First-principles data

* gamma-PdCl2 (P21/c): r²SCAN+rVV10 formation energy -0.7 eV per atom [experiment: PdCl2 (phase not stated): formation enthalpy = -171.5 kJ/mol, or -0.5925 eV/atom (298 K)]
* C49 HfSi2 (Cmcm), at 300 K: r²SCAN (remark: metallic, and in good metals electrons carry most of the heat; the lattice part leaves out scattering by electrons, so may be too high) electronic heat conductivity λe at room temperature by the Wiedemann–Franz–Lorenz law 44 W m-1 K-1, lattice thermal conductivity κL in the a direction 23 W m-1 K-1, lattice contribution to the b-axis thermal conductivity 12 W m-1 K-1, c-axis lattice thermal conductivity 28 W m-1 K-1 [experiment: thermal conductivity = 18 W/(m K) (298 K)]